Simulation summary

1. clean Si(001)-2×1, band of the Si-H stretch of SiH bonded to C and two Si (one mode per cell) at the reacting site after the step Si2H6(g) → Si2H5* + H* (at the two atoms of one dimer (bare Si and bare C)), 2.4 nm² cell: DFT-PBEsol (remark: the product may have lower forms) harmonic vibrational wavenumber ν̃ 2076 1/cm
2. a-SiO$_{2}$ surface at a coverage of 4.1 OH/nm², gain peak (mostly the antisymmetric C-H stretch of CH3 bonded to Si) in the infrared difference spectrum (after less before, reacting groups only, field normal to the surface, 20 cm-1 line width) of the step O-H* + SiMe3Cl → O-SiMe2Cl* + CH4, 1.5 nm² cell: r2SCAN+rVV10 (remark: such values missed their lab check in r2SCAN+rVV10; one small patch, and a learned potential made the glass; the product may have lower forms) harmonic vibrational wavenumber ν̃ 3116 1/cm